Calculated properties

* Au3PdMg4 (R-3m): r2SCAN meta-GGA incompressibility 95 GPa
* AgSbAsO6 (C2/c): r2SCAN meta-GGA incompressibility 114 GPa